First-principles data

Formula & Case & Functional & Result \\
\hline
Li and Si co-doped wurtzite AlN (8.33% and 16.7% of cation sites, respectively) & fully relaxed Al$_{36}$Si$_{8}$Li$_{4}$N$_{48}$ supercell, one special quasi-random structure & r²SCAN+rVV10 & volumetric mass density 3.223 g/cm³; effective frequency of polar phonons polarised perpendicular to c 661 cm⁻¹; effective polar phonon frequency (∥ c) 627 cm⁻¹ \\
monoclinic Hf$_{0.5}$Zr$_{0.5}$O$_{2}$, space group P21/c, with Ce substituted on 6.25% of the cation sublattice & epitaxially strained to the (001) plane of the polar phase at -1% biaxial strain, in its own lowest-energy orientation, single Hf$_{15}$Zr$_{15}$Ce$_{2}$O$_{64}$ SQS & r²SCAN+rVV10 & volumetric mass density 8.048 g/cm³; effective phonon frequency of the polar modes 350 cm⁻¹ \\